compound & space group & case & theory & result \\
\hline
Ti3RuZn2 & P4/mmm & +1% uniaxial strain along [001] & WC & N(E) within ~0.2 eV of EF 0.473 states/eV per atom \\
Ta3MoN2 & P3m1 & (0001) biaxial strain, ε = +3% & HISS+SOC & N(E) within ~0.2 eV of EF 0.406 states/eV per atom; total energy per atom referenced to zero strain 23.43 meV per atom; average in-plane stress (σxx + σyy)/2 (tensile > 0) 9.435 GPa \\